Calculated properties

1. trigonal ZnNiPdF6 (zinc nickel palladium fluoride) (P-31c, trigonal), (10-10) facet, terminated by half a plane of Pd2F4, with ZnNiF4 beneath: r²SCAN+U Pd magnetic moment (topmost sites, within atomic spheres) 0.01 μB, Ni magnetic moment (topmost sites, within atomic spheres) 1.69 μB
2. monoclinic CuMg9O10 (copper magnesium oxide) (C2/m, monoclinic), (3 0 -1) facet, CuMg9O10-terminated, with CuMg9O10 beneath: DFT-r2SCAN Cu magnetic moment (topmost sites, within atomic spheres) 0.67 μB
3. triclinic BaTi8O16 (barium titanium oxide) (P-1, triclinic), (0 1 0) facet, terminated by half a plane of Ba, with 2 O beneath: r²SCAN+U Ti magnetic moment (topmost sites, within atomic spheres) 0.01 μB
4. α-scandium(0001) slab, Sc-terminated, with Sc beneath: DFT-r2SCAN Sc magnetic moment (topmost sites, within atomic spheres) 0.20 μB
5. Co2(SeO3)F2 (Pnma), (001) surface, ending in Se over 2 O (out of O2F2), 2 F (out of O2F2), O and 4 Co: r²SCAN+U Co magnetic moment (topmost sites, within atomic spheres) 2.56 μB
6. KEuPdO3 (C2/m), (100) surface, ending in O over EuO: DFT-r2SCAN Eu magnetic moment (topmost sites, within atomic spheres) 6.14 μB
7. monoclinic Gd2Mo2C3 (gadolinium molybdenum carbide) (C2/m, monoclinic), (1 0 0) facet, terminated by half a plane of C, with Gd beneath: DFT-r2SCAN Gd magnetic moment (topmost sites, within atomic spheres) 6.97 μB
8. monoclinic K3CeP2S8(1 0 0) slab (P21/c, monoclinic), P-terminated, with 2 S beneath: r²SCAN+rVV10 Ce magnetic moment (topmost sites, within atomic spheres) 0.78 μB
9. monoclinic SrCrP2O7(0 1 1) slab (P21/c, monoclinic), Sr-terminated, with half a plane of O, Cr and O beneath: r²SCAN+U Cr magnetic moment (topmost sites, within atomic spheres) 2.99 μB
10. triclinic CoAuF6 (cobalt gold fluoride) (P-1, triclinic), (0 1 0) facet, F-terminated, with F and F beneath: r²SCAN+U+rVV10 Co magnetic moment (topmost sites, within atomic spheres) 2.94 μB
11. hexagonal V5Ge3 (vanadium germanide) (P63/mcm, hexagonal), (0001) facet, terminated by half a plane of V, with V3Ge3 beneath: DFT-r2SCAN V magnetic moment (topmost sites, within atomic spheres) 1.86 μB
12. orthorhombic InWO4 (indium tungsten oxide) (Cmmm, orthorhombic), (1 1 1) facet, O-terminated, with O and InW beneath: r²SCAN+U W magnetic moment (topmost sites, within atomic spheres) 0.35 μB
13. spinel cadmium iron oxide(3 1 1) slab (Fd-3m, cubic), terminated by half a plane of Fe, with 2 O beneath: r²SCAN+U Fe magnetic moment (topmost sites, within atomic spheres) 3.52 μB
14. trigonal BaRu2O6 (barium ruthenium oxide) (P-31m, trigonal), (0001) facet, terminated by half a plane of Ba, with 3 O beneath: DFT-r2SCAN Ru magnetic moment (topmost sites, within atomic spheres) 1.33 μB
15. monoclinic NiSn(SO4)2(1 0 0) slab (C2/m, monoclinic), terminated by half a plane of O, with O beneath: r²SCAN+U Ni magnetic moment (topmost sites, within atomic spheres) 1.70 μB
16. monoclinic Mn2PtS6 (manganese platinum sulfide) (C2/m, monoclinic), (2 0 -1) facet, terminated by 3 S, with Mn2Pt beneath: r²SCAN+rVV10 Mn magnetic moment (topmost sites, within atomic spheres) 3.02 μB
17. ZrTiBi (I4/mmm), (001) surface, ending in Zr over Bi: DFT-r2SCAN Ti magnetic moment (topmost sites, within atomic spheres) 0.58 μB
18. monoclinic YCu2O4 (yttrium copper oxide) (C2/c, monoclinic), (1 1 0) facet, terminated by half a plane of Cu, with YO beneath: DFT-r2SCAN Cu magnetic moment (topmost sites, within atomic spheres) 0.29 μB
19. triclinic nickel(II) metavanadate(0 1 0) slab, terminated by 3 O, with V beneath: r²SCAN+U Ni magnetic moment (topmost sites, within atomic spheres) 1.63 μB
20. triclinic C16H20CoN14S2(1 0 1) slab (P-1, triclinic), S-terminated, with H, half a plane of H4N2, 2 C, C2HN and H beneath: r²SCAN+rVV10 Co magnetic moment (topmost sites, within atomic spheres) 2.55 μB
21. orthorhombic MnRu6Si5 (manganese ruthenium silicide) (Cmmm, orthorhombic), (1 0 0) facet, MnRu6Si5-terminated, with MnRu6Si5 beneath: DFT-r2SCAN Mn magnetic moment (topmost sites, within atomic spheres) 3.98 μB
22. kutnohorite CaMn(CO3)2(0001) slab, terminated by half a plane of Ca, with CO3 beneath: r²SCAN+U Mn magnetic moment (topmost sites, within atomic spheres) 4.20 μB
23. tetragonal V5Sb4 (vanadium antimonide) (I4/m, tetragonal), (1 1 0) facet, Sb-terminated, with V beneath: DFT-r2SCAN V magnetic moment (topmost sites, within atomic spheres) 2.05 μB
24. UFe2Si2 (I4/mmm), (101) surface, ending in half a plane of U over Fe: DFT-r2SCAN U magnetic moment (topmost sites, within atomic spheres) 2.48 μB
25. ruthenarsenite (ruthenium monoarsenide), (1 0 0) facet, terminated by half a plane of Ru, with As beneath: DFT-r2SCAN Ru magnetic moment (topmost sites, within atomic spheres) 0.27 μB
26. CuSO4 (Pnma), (010) surface, ending in half a plane of Cu over O: DFT-r2SCAN Cu magnetic moment (topmost sites, within atomic spheres) 0.59 μB
27. SrCo2(PO4)2 (P-1), (010) surface, ending in O over Co: r²SCAN+U Co magnetic moment (topmost sites, within atomic spheres) 2.48 μB
28. cubic Co21Ge2B6(1 0 0) slab (Fm-3m, cubic), terminated by half a plane of Ge, with B beneath: DFT-r2SCAN Co magnetic moment (topmost sites, within atomic spheres) 1.93 μB
29. triclinic AgOF(1 1 -1) slab (P-1, triclinic), AgOF-terminated, with AgOF beneath: DFT-r2SCAN O magnetic moment (topmost sites, within atomic spheres) 0.51 μB
30. orthorhombic Ti-Rh-Pt compound Ti3Rh2Pt(1 3 1) slab (Cmmm, orthorhombic), Ti3Rh2Pt-terminated, with Ti3Rh2Pt beneath: DFT-r2SCAN Ti magnetic moment (topmost sites, within atomic spheres) 0.29 μB
31. triclinic Fe-Al compound Fe7Al12(1 0 -1) slab (P-1, triclinic), Al-terminated, with Al, FeAl2, Al, Fe5Al2, Al, FeAl2, Al, Al, Al and FeAl3 beneath: DFT-r2SCAN Fe magnetic moment (topmost sites, within atomic spheres) 2.79 μB
32. AgTiF6 (P-1), (10-1) surface, ending in half a plane of Ag over F: DFT-r2SCAN Ag magnetic moment (topmost sites, within atomic spheres) 0.56 μB